Computed values

compound  symmetry  case  theory  remark  result
tetradymite-type Sb2SeTe2  R-3m  sheet, 1 layer  RPBE+D3(BJ)  -  EA 4.12 eV
IrCuAl2(10-10) surface  P6_3mc, no. 186  7.2 Å thick film  revPBE  doubtful: it includes the strain energy of another functional's geometry  γ_surf 1.75 J m⁻²
InSb (indium antimonide)  -  substitutional Sn impurity at the In site, 1-in-16 replacement  PBE+D3(BJ)  -  theoretical ε(lowest unoccupied) − ε(highest occupied) 0.000 eV
ScCu2InO4(0 1 0) surface  C2/m, no. 12  4.9 Å thick film  PBEsol+U  -  theoretical energy gap 0.86 eV